According to r2SCAN, an O atom (bonded to 2 In and 1 Ga; 2.56 Å from the defect) at interstitial H (charge +1; as a hydroxyl; nearest metals Zn at 2.3 Å, Zn at 2.4 Å, In at 2.5 Å, Ga at 2.7 Å and Ga at 3.4 Å) in low-density a-InGaZnO4 model with ρ = 5.53 g·cm⁻³ (remark: such values missed their lab check; a learned potential made the glass) has a ¹⁷O quadrupolar coupling constant C_Q of 4.39 MHz and an asymmetry ηQ of the quadrupole coupling tensor of 0.56.